Calculated properties

1. orthorhombic In1 La3 Se6 (Cmc21): DFT (r2SCAN) electronic permittivity by r2SCAN 6.69
2. AcGaO3 (Pm-3m): DFT (r2SCAN) electronic permittivity by r2SCAN 4.49
3. monoclinic C3 N6 Sm2 (C2/m): DFT (r2SCAN) electronic permittivity by r2SCAN 4.25
4. wurtzite cadmium selenide: DFT (r2SCAN) electronic permittivity by r2SCAN 6.37; vs experimental value: electronic permittivity 6.2
5. Na3GeTaSi3O12 (Cc): DFT (r2SCAN) electronic permittivity by r2SCAN 2.95
6. calcite-type gallium borate: DFT (r2SCAN) electronic permittivity by r2SCAN 3.45
7. hexagonal CaP (calcium monophosphide) (P-62m): DFT (r2SCAN) electronic permittivity by r2SCAN 7.27
8. MgGeP2 (I-42d): DFT (r2SCAN) electronic permittivity by r2SCAN 8.38
9. beta-niobium oxynitride: DFT (r2SCAN) electronic permittivity by r2SCAN 9.40
10. triclinic ordered SnSe0.25S0.75 (P-1): DFT (r2SCAN) electronic permittivity by r2SCAN 13.15
11. orthorhombic Nb2 S10 Sb1 (P21212): DFT (r2SCAN) electronic permittivity by r2SCAN 5.35
12. rhombohedral Li1 S1 Sc1 Se1 (R3m): DFT (r2SCAN) electronic permittivity by r2SCAN 6.71
13. MgBeSn2P4 (I-4): DFT (r2SCAN) electronic permittivity by r2SCAN 9.16
14. FeSi-type ruthenium monosilicide: DFT (r2SCAN) electronic permittivity by r2SCAN 34.24
15. orthorhombic Ag3 Cl7 Pb2 (Cmc21): DFT (r2SCAN) electronic permittivity by r2SCAN 4.47
16. orthorhombic Cd2 Mg1 Se3 (Imm2): DFT (r2SCAN) electronic permittivity by r2SCAN 5.54